Within PBEsol (partly with r2SCAN force constants) + T-matrix and Boltzmann transport, magnesium substituting for carbon in 4H-silicon carbide (4H, Mg_C(k), q = +2, 2 unpaired spins, relaxed off-center, no phonon–carrier scattering, n_def = 1×10²⁰ cm⁻³) (remark: the same calculation in r2SCAN missed its lab check on dopants that give free carriers; leaves out scattering by the defect's spin or reorientation; from a small supercell, whose images affect the defect strongly) is found to have an average mass-only phonon-defect scattering rate at 2 THz of 0.016 ns⁻¹, an average mass-only phonon-defect scattering rate at 3 THz of 0.086 ns⁻¹, an average mass-only phonon-defect scattering rate at 4 THz of 0.30 ns⁻¹, an average mass-only phonon-defect scattering rate at 6 THz of 2.2 ns⁻¹, an average mass-only phonon-defect scattering rate at 8 THz of 11 ns⁻¹ and an average mass-only phonon-defect scattering rate at 12 THz of 7.1 ns⁻¹.